Simulation summary

At the DD-RSH-CAM level, K2O (I41/amd) shows a calculated excess of the least direct gap over the band gap by DD-RSH-CAM of 0.00 eV.
According to DD-RSH-CAM, P2O5 (C222_1, orthorhombic) has a calculated excess of the least direct gap over the band gap by DD-RSH-CAM of 0.01 eV.
According to DD-RSH-CAM with spin-orbit coupling, NaSbO3 (I4_1, tetragonal) has a calculated excess of the least direct gap over the band gap by DD-RSH-CAM of 0.09 eV.
According to DD-RSH-CAM, KClO3 (I-43m) has a calculated excess of the least direct gap over the band gap by DD-RSH-CAM of 0.00 eV.
At the DD-RSH-CAM level, cristobalite-type BPO4 (I-4, tetragonal) shows a calculated excess of the least direct gap over the band gap by DD-RSH-CAM of 0.26 eV.
According to DD-RSH-CAM with spin-orbit coupling, Rb3Y2(AsO4)3 (C2, monoclinic) has a calculated excess of the least direct gap over the band gap by DD-RSH-CAM of 0.07 eV.
According to DD-RSH-CAM with spin-orbit coupling, Ga2O3 (Pbcn) has a calculated excess of the least direct gap over the band gap by DD-RSH-CAM of 0.15 eV.
At the DD-RSH-CAM with spin-orbit coupling level, Mg3SbN (Pm-3m) shows a calculated excess of the least direct gap over the band gap by DD-RSH-CAM of 0.21 eV.
According to DD-RSH-CAM with spin-orbit coupling, SrO2 (P1, triclinic) has a calculated excess of the least direct gap over the band gap by DD-RSH-CAM of 0.14 eV.
According to DD-RSH-CAM with spin-orbit coupling, Sc3In3N2O2F20 (P1, triclinic) has a calculated excess of the least direct gap over the band gap by DD-RSH-CAM of 0.06 eV.
According to DD-RSH-CAM with spin-orbit coupling, MgSe (P4_2/mnm, tetragonal) has a calculated excess of the least direct gap over the band gap by DD-RSH-CAM of 0.00 eV.
According to DD-RSH-CAM with spin-orbit coupling, Na2CdZrO4 (P2/c, monoclinic) has a calculated excess of the least direct gap over the band gap by DD-RSH-CAM of 0.00 eV.